{"formula": "InGaZnO₄", "sg": "No. 10", "case": "N–Sn complex (NO–SnGa), Ga and Zn ordered in rows, charge +1, spin 1/2, on the O site with 2 Ga and 2 Zn at a mean 2.03 Å, about C1 symmetry, nucleus: In with 6 O at 2.13 to 2.25 Å, 3.31 Å from the atom with the most spin", "xc": "DD-PBE0 on HSE06 geometries", "quadrupole coupling eQVzz/h of ¹¹⁵In [MHz]": 161, "net spin on the atom (in its Voronoi cell) [electrons]": -0.002}
{"formula": "c-In₂O₃", "case": "S dopant on an O site (SO), charge +1, spin 1/2, about C1 symmetry, nucleus: In with 6 O at 2.12 to 2.25 Å, 3.57 Å from the atom with the most spin", "xc": "PBEsol on HSE06 geometries", "remark": "this charge is never the stable one", "quadrupole coupling eQVzz/h of ¹¹⁵In [MHz]": 127, "net spin on the atom (in its Voronoi cell) [electrons]": -0.003}